With r2SCAN+rVV10, we obtain for CdGaSbTe (space group R3m) an electron effective mass of 0.04 m₀.

Calculations on Rb2YPuO4 (space group P2/m) with r²SCAN yield an electron effective mass of 0.87 m₀.

Calculations on MgCd2F6 (space group P42/mnm) with r²SCAN yield an electron effective mass of 0.51 m₀.

Calculations on K4MnMo3O12 (space group P-1) with r2SCAN+U yield an electron effective mass of 11.00 m₀.